DFT results

compound & symmetry & functional & result \\
\hline
Cl$_{8}$Ga$_{2}$SrU & P2/m & r²SCAN+rVV10 & sizes of spin moments (with spin-orbit coupling, U) 1.76 μB; net spin moment (with spin-orbit coupling) 1.90 μB per formula unit \\
CsF$_{6}$HgZn & Imma & DFT (r2SCAN) & sizes of spin moments (with spin-orbit coupling, Hg) 0.22 μB; net spin moment (with spin-orbit coupling) 0.89 μB per formula unit \\
PuS$_{3}$Tl$_{3}$ & P2$_{1}$/m & r²SCAN+rVV10 & sizes of spin moments (with spin-orbit coupling, Pu) 4.49 μB; net spin moment (with spin-orbit coupling) 4.83 μB per formula unit \\
Ag$_{2}$Cl$_{4}$F$_{2}$Os & C2/m & r²SCAN+rVV10 & sizes of spin moments (with spin-orbit coupling, Os) 0.89 μB \\
Ba$_{2}$Mn$_{2}$OSb$_{2}$ & P6$_{3}$/mmc & r²SCAN+rVV10 & sizes of spin moments (with spin-orbit coupling, Mn) 3.67 μB \\
TlGdSiSe4 & P21 & r²SCAN+rVV10 & sizes of spin moments (with spin-orbit coupling, Gd) 6.98 μB \\
Cs$_{3}$PuSe$_{6}$Y$_{2}$ & C2/m & r²SCAN+rVV10 & sizes of spin moments (with spin-orbit coupling, Pu) 4.65 μB; net spin moment (with spin-orbit coupling) 4.86 μB per formula unit \\
Fe$_{3}$Nb$_{2}$Sn & P6$_{3}$/mmc & DFT (r2SCAN) & sizes of spin moments (with spin-orbit coupling, Nb) 0.24 μB; sizes of spin moments (with spin-orbit coupling, Fe) 2.62 μB \\